First-principles data

[r²SCAN+D3(BJ)] As5P3 (space group P3m1), +1% uniaxial strain along [11-20]: mean transverse normal strain = -0.278 %
[r²SCAN] Ga2ZnSe2Te2 (space group P1): conduction-band effective mass = 0.16 m_e